Simulation summary

Compound  Case  Functional  Remark  Result
the reaction CHCHCHCHCCHCH* → CHCHCCHCH* + C2H2* on Rh(100)  -  rev-vdW-DF2  not checked against measurements  reaction energy for separately adsorbed reactants and products -0.40 eV
CH3OH(a) → CH2OH(a) + H(a) on Ru(10-15) precovered with 1.2 2,3-dimethylbutadiene/nm²  1.69 nm² cell, dmbd: 2,3-dimethylbutadiene  rev-vdW-DF2  not checked against measurements  reaction energy for separately adsorbed reactants and products -0.53 eV
Al(C2H5)I* → Al(C2H5)* + I* step on the (001) face of Al/Cu-terminated η2-CuAl, indexed with b < c < a  -  r2SCAN+rVV10//rev-vdW-DF2  this method puts whole depositions too far uphill  reaction energy for separately adsorbed reactants and products 0.08 eV
the reaction Ir(CH2CHCHCH2)(Cp)* + O* → Ir(CH2CHCHCH)(Cp)* + OH* on Ir(100)  -  optB88-vdW//rev-vdW-DF2  this method puts whole depositions too far uphill  reaction energy for separately adsorbed reactants and products -3.75 eV
reaction SiCH3* → CH3* + Si* on Si/Ti-terminated C54-TiSi2(131) (axes a < b < c)  -  optB88-vdW//rev-vdW-DF2  not checked against measurements  reaction energy for separately adsorbed reactants and products 0.08 eV
surface reaction SiH2Cl2* → SiHCl2* + H* on the (110) face of CsCl-type RuSi with mixed Ru–Si termination and 6.2 preadsorbed CO per nm²  0.97 nm² cell  rev-vdW-DF2  not checked against measurements  reaction energy for separately adsorbed reactants and products -0.30 eV
Si3H8(ads) → SiH3SiH2SiH2(ads) + H(ads) on NiSi(010) (Ni/Si termination, b < a < c)  -  r2SCAN+rVV10//rev-vdW-DF2  not checked against measurements; an adsorbate has partly split  reaction energy for separately adsorbed reactants and products -1.24 eV
amorphous SiO2 with a surface OH density of 4.1 nm⁻²  reaction O-H* + O-Pd(acac)* → (O)2Pd* + Hacac (later ligand exchange; following O-H* + Pd(acac)2 → O-Pd(acac)* + Hacac; the grafted Pd is bonded to one O and one OH of the surface), 1.45 nm² cell  HSE06-D3(BJ)//r2SCAN+rVV10 with a ωB97M-V cluster correction  not checked against measurements; may be largely strain; one patch of a glass that a learned potential made; the initial surface has a lower form  reaction energy to the separated products 3.46 eV; energy of reaction to the adsorbed products, without desorption 0.72 eV
reaction Ta(NH3)Cp(CO)4* → Ta(NH3)Cp(CO)3* + CO* on N-terminated ε-TaN(10-11)  -  r2SCAN+rVV10//rev-vdW-DF2  this method puts whole depositions too far uphill  reaction energy for separately adsorbed reactants and products -2.19 eV
a-Si2N2O (1.7 NH2 nm⁻², 3.4 OH nm⁻², 3.4 NH nm⁻²)  etch step (*N)(*O)2SiF + HF(g) → (*N)(*O)SiF2 + *OH (HF breaking the Si-O back bond, with a neighbouring group of the surface as the proton's relay), at the Si that starts bonded to F at 1.59, O at 1.62, O at 1.62 and N at 1.70 Å, whose 1.62 Å bond breaks, 1.18 nm² cell  r2SCAN+rVV10  not checked against measurements; its edge-sharing tetrahedra may be unusually reactive; one patch of a glass that a learned potential made; one site of one small amorphous model; the surface is metastable, as it has a lower form  energy of reaction (infinitely separated reactants to product) -0.46 eV
Hf2Si2O5N2 glass  reaction Si-O + H2 → Si-H + H-O of one molecule with one Si-O bond, at one 1.63 Å bond picked for a low product, with the attacked Si bonded to 1 O and 3 N, and the leaving O to 1 Si and 2 Hf at angles of 123° and 126° to the bond  r2SCAN+rVV10  this method missed its lab check on reaction energies; a learned potential made the glass; other bonds change too; the search is unsure in glasses with a metal  overall reaction energy from the free gas molecule and guest-free glass to the product (negative if downhill) 0.04 eV
Si(110), with one F on each top Si atom  etch step Br(g) → Br (on its neighbour Si), with the surface's Si-Si parted (the first reaction of Br• near the Si-Si chain bond of (*Si)(*SiF)2SiF), 1.25 nm² cell  RPBE//r2SCAN+rVV10  not checked against measurements; without the halogen atom's spin-orbit coupling  product energy with respect to the separated reactants -0.80 eV
otherwise adsorbate-free GaN(10-10) surface  reaction In(CH3)2* + H* → InCH3* + CH4(g) (elimination from an adsorbed fragment; the group's CH3 leaves with the other site's H) at two bonded surface atoms (Ga-H and N-In(CH3)2), 1.32 nm² cell  HSE06-D3(BJ)//r2SCAN+rVV10  not checked against measurements; the surface rearranged as it relaxed  ΔE_rxn (separated products) 0.57 eV; ΔE(ads. products), pre-desorption reaction energy 0.26 eV; desorption energy of the gaseous product 0.31 eV
SiOₓ (amorphous, x = 1.75, cell formula Si40O70)  reaction Si-Si + HBr → Si-Br + H-Si of one molecule with one Si-Si bond, at one 2.35 Å bond picked as typical, with the attacked Si bonded to 3 O and 1 Si, and the leaving Si to 3 O and 1 Si at angles of 106°, 109° and 117° to the bond  PBE0-D3(BJ) on r2SCAN+rVV10 geometries  the same calculation in r2SCAN+rVV10 missed its lab check on reaction energies; the glass is a bond-switching model; other bonds change too  overall reaction energy from the free gas molecule and guest-free glass to the product (negative if downhill) 0.99 eV
the reaction SiHOC(CH3)(CHC(CH3)(O))* → acac* + SiH* on Pt(111)  acac: acetylacetonate  rev-vdW-DF2  not checked against measurements  reaction energy for separately adsorbed reactants and products 0.71 eV
SrTiO3 glass  reaction Ti-O + NH3 → Ti-NH2 + H-O of one molecule with one Ti-O bond, at one 1.78 Å bond picked as typical, with the attacked Ti bonded to 4 O, and the leaving O to 1 Ti and 3 Sr at angles of 99°, 108° and 133° to the bond  r2SCAN on r2SCAN+rVV10 geometries  the same calculation in r2SCAN+rVV10 missed its lab check on reaction energies; a learned potential made the glass; other bonds change too; the search is unsure in glasses with a metal; the attacked bond doesn't fully break  overall reaction energy from the free gas molecule and guest-free glass to the product (negative if downhill) 1.73 eV